DFT results

According to DFT-r2SCAN, C15 CaNi2 (space group Fd-3m) has an atomic volume of 15 Å^3/atom.

At the r2SCAN+rVV10 level, orthorhombic K₃NbWO₇ (space group #58) shows an atomic volume of 14 Å^3/atom.

At the DFT-r2SCAN level, rhombohedral PtAuAl₄ (space group #166) shows an atomic volume of 18 Å^3/atom.

At the r2SCAN+rVV10 level, monoclinic Sb₂O₂IBr (space group #8) shows an atomic volume of 24 Å^3/atom.